DFT results

crystal	symmetry	case	theory	remark	result
L21 AlZrPd$_{2}$	-	-	r²SCAN	-	least plasma energy over polarisations 4.64 eV; share of sunlight that a flat surface absorbs 46 %; plasmonic quality −ε1/ε2 at 633 nm 0.00; reflectance at 633 nm 38 %; share of daylight that a film 10 nm thick passes 38 %
FeAsS (iron arsenic sulfide)	No. 14	temperature: 300, grain: 50	r²SCAN	-	share of the lattice thermal conductivity in r2SCAN at 300 K that is left in grains of 50 nm 37 %
Pb2MgWO6	Fm-3m	-	HSE06	-	electronic permittivity 5.55; lowest optical vibration at Γ -122 cm⁻¹; highest vibration at Γ, with the longitudinal shift 867 cm⁻¹
Bi$_{2}$InK$_{2}$	No. 62	temperature: 300	Boltzmann equation in PET-MAD, on a structure that the potential relaxed and DFT didn't	-	share of the lattice thermal conductivity that is tunnelling between modes at 300 K by the Boltzmann equation in a learned potential 25 %; share of the heat-carrying phonons' scattering that is by four-phonon collisions at 300 K by the Boltzmann equation in a learned potential 9 %; free path beyond which half of the heat is carried at 300 K by the Boltzmann equation in a learned potential 14.7 nm; lattice thermal conductivity along a at 300 K by the Boltzmann equation in a learned potential 0.26 W/(m K); lattice thermal conductivity along b at 300 K by the Boltzmann equation in a learned potential 0.29 W/(m K); lattice thermal conductivity along c at 300 K by the Boltzmann equation in a learned potential 0.22 W/(m K)
TbTaO4	P2/c	-	r²SCAN	4f moments left out	magnetic moment 0.00 μB per atom
GaSbCl	P-3m1	-	r2SCAN+rVV10	-	volume 31.4 Å³ per atom
Th$_{2}$La	No. 164	-	PBEsol with the coupling to phonons	-	Sommerfeld coefficient γ 21.58 mJ/(mol K²)
RhNbP	No. 62	-	r2SCANh	-	formation energy -1.06 eV per atom